crystal	case	method	remark	quadrupole coupling C_Q of ¹¹⁵In [MHz]
amorphous In-Zn mixed oxide with a molar In-to-Zn ratio of 1:1	In atom (bonded to 6 O; 3.55 Å from the defect) at an O vacancy holding two H (charge 0; as two H on metals; the missing O was bonded to 2 In and 2 Zn; nearest metals Zn at 2.0 Å, In at 2.1 Å, Zn at 2.5 Å, In at 2.7 Å and In at 3.4 Å)	LAK on r²SCAN geometries	such values missed their lab check, which had only other elements; a learned potential made the glass; the structure isn't a minimum in HSE06	-103